First-principles data

BiBr₂Cl [Pnma] was studied in r2SCAN+rVV10, where its density equals 5.65 g/cm³, its energy above competing phases equals 26 meV/atom and its cohesive energy equals 2.63 eV/atom.